- Pr2Cu2O2TeSe in P4mm: DFT (r2SCAN) cell volume per atom 19.0 A^3/atom
- ZrTeS2 in P21/m: r2SCAN+rVV10 cell volume per atom 23.3 A^3/atom
- Pu4PI5 in C2/m: r2SCAN+rVV10 cell volume per atom 34.8 A^3/atom
- FrUI6 in C2: r2SCAN+U cell volume per atom 55.3 A^3/atom